Calculated properties

crystal; space group; system; theory; remark; result
hexagonal Zr₂N₂Te; #194; tellurium-site bismuth, 1 out of 6; OFR2; doubtful: it includes the strain energy of another functional's geometry; substitution energy E_sub 1.59 eV
tetragonal Zn₄SSe₂Te; #82; neutral vacant selenium site (site 1 of 2), 32-atom cell, μi = μi(pure element); PET-OMat-S+D3(BJ) (machine-learned potential); -; formation energy 3.64 eV